{"formula": "Ca2HgBr6", "sg": "C2/m", "xc": "HSE12s+SOC", "me* [m₀]": 0.43}
{"formula": "AgCuB2C8N8", "sg": "F-43m, no. 216", "xc": "GGA-PBEsol", "me* [m₀]": 4.80}
{"formula": "Mg5CdHg2Se8", "sg": "Cm", "xc": "GGA-PBEsol", "me* [m₀]": 0.09}
{"formula": "ZnYPS", "sg": "R-3m, no. 166", "case": "sheet, 1 layer", "xc": "rVV10", "me* [m₀]": 0.11}
{"formula": "MgS2C2O6F6", "sg": "R-3", "case": "sheet, 1 layer", "xc": "HSE06+D3", "me* [m₀]": 0.93}
{"formula": "AlGaAgNaO4", "sg": "I-4, no. 82", "xc": "HSE", "me* [m₀]": 0.37}
{"formula": "SbSeCl", "sg": "P21/m, no. 11", "case": "sheet, 2 layers", "xc": "EV93", "me* [m₀]": 0.30}
{"formula": "GaB4As5", "sg": "Imm2, no. 44", "xc": "WC", "remark": "doubtful", "me* [m₀]": 0.29}
{"formula": "Tl2ReBr6", "sg": "C2/m", "case": "sheet, 2 layers", "xc": "HSEsol", "remark": "not the ground state", "me* [m₀]": 0.77}
{"formula": "AgLaF4", "sg": "P4/mmm, no. 123", "xc": "HISS", "me* [m₀]": 0.59}
{"formula": "TaAgSrS4", "sg": "P21/m, no. 11", "xc": "r2SCAN+D3(BJ)-ATM+SOC", "me* [m₀]": 1.37}
{"formula": "CsNaTlBi", "sg": "R3m", "xc": "GGA-PBEsol", "remark": "doubtful: the gap is so narrow that the bands may be inverted", "me* [m₀]": 0.28}
{"formula": "Au4Rb3Cs", "sg": "R-3m, no. 166", "xc": "optPBE-vdW", "me* [m₀]": 0.28}
{"formula": "Ga4BP5", "sg": "R3m, no. 160", "xc": "rMS-RPBEl", "me* [m₀]": 0.26}
{"formula": "Sn4RbCsBr10", "sg": "I422, no. 97", "xc": "vdW-DF-cx", "remark": "doubtful", "me* [m₀]": 0.42}
{"formula": "CuAgAs2O4", "sg": "P1", "xc": "r²SCAN", "me* [m₀]": 1.20}
{"formula": "Ag2AlBO4", "sg": "I-4", "xc": "GGA-PBEsol", "me* [m₀]": 0.37}
{"formula": "AlLuMgO4", "sg": "R3m, no. 160", "xc": "GGA-PBEsol", "me* [m₀]": 0.37}
{"formula": "Sr3BaO3", "sg": "R3m, no. 160", "xc": "GGA-PBEsol", "me* [m₀]": 0.30}
{"formula": "Ga3In3SeTe5", "sg": "Cm, no. 8", "xc": "HISS", "me* [m₀]": 0.23}
{"formula": "Ga2Sc5N7", "sg": "C2/m, no. 12", "xc": "r²SCAN", "me* [m₀]": 0.41}
{"formula": "Lu2Ba3O6", "sg": "I4/mmm, no. 139", "xc": "WC", "me* [m₀]": 1.09}
{"formula": "Ti4Hf2SiGeO16", "sg": "Immm, no. 71", "xc": "LDA+U", "me* [m₀]": 1.22}
{"formula": "Al4GaIn3Sb3As5", "sg": "Pm, no. 6", "xc": "GGA-PBEsol", "remark": "doubtful: the gap is so narrow that the bands may be inverted", "me* [m₀]": 0.03}
{"formula": "ZnCa5O6", "sg": "C2/m, no. 12", "xc": "LDA", "me* [m₀]": 0.40}
{"formula": "AgBS2", "sg": "P21, no. 4", "xc": "mTASK", "me* [m₀]": 2.15}
{"formula": "VCu3STe3", "sg": "R3m, no. 160", "xc": "r²SCAN", "me* [m₀]": 1.58}
{"formula": "KAuC2", "sg": "P42/mmc", "xc": "GGA-PBEsol", "me* [m₀]": 0.26}
{"formula": "Mg4SeSTe2", "sg": "I-4, no. 82", "xc": "LDA", "me* [m₀]": 0.19}
{"formula": "Zn3Cd3S2Te2Se2", "sg": "Pm, no. 6", "xc": "r²SCAN", "me* [m₀]": 0.12}
{"formula": "GaInSe2", "sg": "Imm2, no. 44", "xc": "r2SCAN+D3(BJ)", "me* [m₀]": 0.13}
{"formula": "BiRh4P3S4", "sg": "R3, no. 146", "xc": "r²SCAN", "remark": "doubtful", "me* [m₀]": 1.64}